Calculated properties

Task: estimate the DFT-HSE06 result for Mg4VPAs6 (space group Cm).
Answer: energy of mixing from Mg2PAs3 and Mg2VAs3 in the Cmc21 structure 1.063 meV/atom